Formula & Space group & System & Method & net magnetization [μB per atom] \\
\hline
ZnCrZr2 & No. 123 & (110) slab, 4.6 Å film & BEEF-vdW & 0.3 \\